Simulation summary

compound  space group  case  theory  remark  result
CaPtGa2(010) slab  Cmcm  10.1 Å thick film  WC  -  electron work function 2.28 eV
α-MgCl2  R-3m  freestanding sheet, 1L nanosheet  r2SCAN+D3(BJ)  -  effective mass of electrons 0.41 m_e
FeCoPt(100) slab  I4mm  4.0 Å thick film  HSE12s  -  calculated band-gap energy 0.00 eV
Si11C  P3m1  substitutional arsenic impurity at the silicon site (site 4 of 11), 2.27% As-doped  DFT-r2SCAN  -  unit-cell parameter a 3.727 Å; length of lattice vector c 18.53 Å; mean distance between the dopant and its 4 nearest neighbours 2.396 Å; per-atom volume change ΔV/V0 0.325 %
Ni3Si  I4/mmm  neutral Ni vacancy (site 3 of 3), 32-atom cell  DFT-r2SCAN  -  mean outward NN displacement Δr around the defect -0.036 Å; largest atomic shift in the host crystal 0.125 Å
Mg4STe3  Pmn21  As substituting for S, 1 in 4  DFT-r2SCAN  -  unit-cell parameter a 8.952 Å; b 7.712 Å; length of lattice vector c 7.183 Å; mean distance between the dopant and its 4 nearest neighbours 2.609 Å; per-atom volume change ΔV/V0 1.145 %
La6IrP2Se3  P-1  substitutional tellurium impurity at the selenium site (site 2 of 2), substituted fraction x = 1/9  DFT-PBEsol  -  D(E) averaged from about 0.4 eV below to about 0.4 eV above EF 0.519 states/eV per atom
SrPdAl3  I4mm  (100) surface, 10.8 Å film  DFT-PBEsol  -  surface energy σ 1.14 J/m^2
Ni12ZnSb3  P4/mmm  substitutional silver impurity at the nickel site (site 3 of 5), 8.33% Ag-doped  DFT-r2SCAN  -  unit-cell parameter a 3.800 Å; length of lattice vector c 14.05 Å; mean distance between the dopant and its 12 nearest neighbours 2.698 Å; per-atom volume change ΔV/V0 4.338 %
Nb6Mo5Al  C2/m  neutral molybdenum-site vacancy (site 2 of 3), 24-atom host supercell  DFT-HSE06  -  D(E) averaged from about 0.4 eV below to about 0.4 eV above EF 0.564 states/eV per atom
LiH2OCl  Pmma  substitutional phosphorus impurity at the oxygen site, substituted fraction x = 1/8  BEEF-vdW  doubtful: it includes the strain energy of another functional's geometry  ΔE_sub 5.25 eV
In5Sn6  C2/m  (110) surface, 16.2 Å film  DFT-PBEsol  -  surface energy σ 0.40 J/m^2
TaSn2S2Se4  C2/m  freestanding sheet, 2-layer slab  DFT (LDA)  -  electron work function 5.56 eV
Nb4Pd7Pt5  Cm  -  BEEF-vdW  -  D(E) averaged from about 0.4 eV below to about 0.4 eV above EF 0.584 states/eV per atom; mixing energy relative to NbPt3 and NbPd3 in the Pmmn structure -29.29 meV/atom
AlB2-type ZrB2  -  -  r2SCAN+rVV10  -  D(E) averaged from about 0.4 eV below to about 0.4 eV above EF 0.099 states/eV per atom
Ge2HfTiO6(11-20) slab  R3m  11.2 Å thick film  DFT-PBEsol  -  E_vac − E_CBM 2.75 eV